Calculated properties

HoNaSe2 [R-3m]
functional: r2SCAN+rVV10
average QTAIM charge of Na: 0.86 e
average QTAIM charge of Ho: 1.90 e
average QTAIM charge of Se: -1.38 e

Cr2F6Li [Pc]
functional: r2SCAN+U
average QTAIM charge of Li: 0.93 e
average QTAIM charge of Cr: 1.85 e
average QTAIM charge of F: -0.77 e

Au3Ba6In [P2_1/m]
functional: r2SCAN
average QTAIM charge of Ba: 1.09 e
average QTAIM charge of Au: -1.59 e
average QTAIM charge of In: -1.76 e

C24H26Cl2CoN4O16 [P-1]
functional: r2SCAN+rVV10
average QTAIM charge of N: -0.73 e
average QTAIM charge of H: 0.23 e
average QTAIM charge of Co: 1.46 e
average QTAIM charge of C: 0.20 e
average QTAIM charge of O: -1.00 e
average QTAIM charge of Cl: 3.31 e

T2-MgAl2C2 [P-3m1]
functional: r2SCAN
average QTAIM charge of Mg: 1.69 e
average QTAIM charge of Al: 2.35 e
average QTAIM charge of C: -3.20 e

Sc6SnTe5 [C2/m]
functional: r2SCAN+rVV10
average QTAIM charge of Sc: 1.52 e
average QTAIM charge of Sn: -1.90 e
average QTAIM charge of Te: -1.45 e

AsMn2Te2 [R-3m]
functional: r2SCAN+rVV10
average QTAIM charge of Mn: 0.91 e
average QTAIM charge of As: -0.93 e
average QTAIM charge of Te: -0.44 e

(H3O)Zr2(PO4)3 [C2]
functional: r2SCAN
average QTAIM charge of Zr: 2.83 e
average QTAIM charge of H: 0.68 e
average QTAIM charge of P: 3.91 e
average QTAIM charge of O: -1.49 e

Ca3Pt2Ga4 [C2/m]
functional: r2SCAN
average QTAIM charge of Ca: 1.40 e
average QTAIM charge of Pt: -1.58 e
average QTAIM charge of Ga: -0.26 e

Y3Pd2Au [P4/mmm]
functional: r2SCAN
average QTAIM charge of Y: 1.68 e
average QTAIM charge of Pd: -1.68 e
average QTAIM charge of Au: -1.69 e

AlInNi6 [P4/mmm]
functional: r2SCAN
average QTAIM charge of Ni: -0.43 e
average QTAIM charge of In: 0.55 e
average QTAIM charge of Al: 2.02 e

Co2CuO8P2 [P-1]
functional: r2SCAN+U
average QTAIM charge of Cu: 1.26 e
average QTAIM charge of Co: 1.48 e
average QTAIM charge of P: 3.87 e
average QTAIM charge of O: -1.50 e

O4SnW [P2/c]
functional: r2SCAN
average QTAIM charge of Sn: 1.55 e
average QTAIM charge of W: 3.04 e
average QTAIM charge of O: -1.15 e

rosiaite-type MnO6Sb2
functional: r2SCAN+U
average QTAIM charge of Mn: 1.63 e
average QTAIM charge of Sb: 3.05 e
average QTAIM charge of O: -1.29 e

Hf2Ni3Zn2 [R-3m]
functional: r2SCAN
average QTAIM charge of Hf: 1.56 e
average QTAIM charge of Ni: -0.97 e
average QTAIM charge of Zn: -0.10 e

Co2CuNi4 [R-3m]
functional: r2SCAN
average QTAIM charge of Co: 0.13 e
average QTAIM charge of Ni: -0.07 e
average QTAIM charge of Cu: 0.01 e